compound & symmetry & system & functional & Curie temperature from HSE06 energy mapping [K] \\
\hline
MnF$_{4}$ & I4$_{1}$md, no. 109 & transition: Curie & HSE06 fit to orders, Monte Carlo & 9 \\